DFT results

At the band alignment in G0W0 (on r²SCAN's bands) level, the (100) facet of CaSnSr (Pnma) (remark: about 0.9 eV less on a face of like energy) shows a ΔE_c relative to InP (G0W0, most stable surface) of 2.58 eV.